compound & symmetry & system & method & result \\
\hline
Ca₄HfZr₃S₁₂ & Pm, No. 6 & - & DFT-LDA & computed minimum direct band gap 0.514 eV \\
C₂H₂Cl₄ & P2₁/c, No. 14 & pressure: 1 GPa & HSE06+D3(BJ) & computed energy band gap 6.59 eV \\